First-principles data

When ordered BaTe0.5S0.5 in #59 is calculated with r2SCAN+rVV10, the average electron effective mass is 0.44 m_e.

When MnTi3Te6 in R-3 is calculated with r2SCAN, the density of states at the Fermi level with spin-orbit coupling is 0.48 per eV per atom.

When Li7CoN4 in P42/nmc is calculated with r2SCAN, the heat of formation is -0.43 eV/atom.

When VRh4Zn2Ga in P4/mmm is calculated with r2SCAN, the net magnetic moment μ is 0.00 μB per atom.

We ran r2SCAN on orthorhombic B12C2Mg and found that its energy offset between the first and second valence bands is 0.18 eV.

When Cr2Fe3Ge2 in #160 is calculated with r2SCAN, the average partial charge on chromium by Bader partitioning is 0.63 e, the average partial charge on iron by Bader partitioning is 0.05 e and the average partial charge on germanium by Bader partitioning is -0.71 e.

When NiRh2Te2 in #72 is calculated with HSE06, the calculated band gap with SOC is 0.00 eV.

When MgIn4 in P4/mmm is calculated with r2SCAN, the Im ε_inter at ħω = 0.5 eV is 175, the Im ε_inter at ħω = 0.75 eV is 126, the Im ε_inter at ħω = 1 eV is 103, the Im ε_inter at ħω = 1.25 eV is 55, the Im ε_inter at ħω = 1.5 eV is 29 and the Im ε_inter at ħω = 2 eV is 12.